CsLiCdS2 (P3m1) / DFT (PBEsol) / harmonic mean of the directional hole effective masses 0.679 mₑ / Hill shear modulus 19.46 GPa / aggregate Young's modulus Y (VRH) 49.34 GPa / elastic tensor component C$_{11}$ 59.61 GPa / elastic tensor component C$_{12}$ 23.13 GPa
monoclinic Br$_2$CdCl$_4$RbSb (C2) / optB88-vdW (remark: doubtful) / harmonic mean of the directional hole effective masses 4.099 mₑ
ZnAlAsSe (R3m) / PBEsol+D3 / harmonic mean of the directional hole effective masses 0.246 mₑ
trigonal Cl$_6$KMgSb (P312) / r2SCAN+D3(BJ)-ATM (remark: doubtful) / harmonic mean of the directional hole effective masses 5.515 mₑ
orthorhombic SrCaHgP$_2$ (strontium calcium mercury phosphide) (Cmc2$_1$) / EV93 / harmonic mean of the directional hole effective masses 0.279 mₑ
trigonal GeIKO$_6$ (P312) / MS0 (remark: doubtful) / harmonic mean of the directional hole effective masses 4.957 mₑ
monoclinic CdCu$_2$SeSiTe$_3$ (Cm) / r2SCAN meta-GGA / harmonic mean of the directional hole effective masses 0.216 mₑ
monoclinic Al$_5$GaTe$_6$ (aluminum gallium telluride) (Cm) / rVV10 / harmonic mean of the directional hole effective masses 0.431 mₑ / Hill shear modulus 13.73 GPa / aggregate Young's modulus Y (VRH) 34.68 GPa / highest zone-center phonon frequency of the computed cell 415.2 cm⁻¹ / energy relative to the composition-weighted average of GaTe and AlTe in their C2/m forms -2.994 meV atom⁻¹ / VRH Poisson's ratio 0.263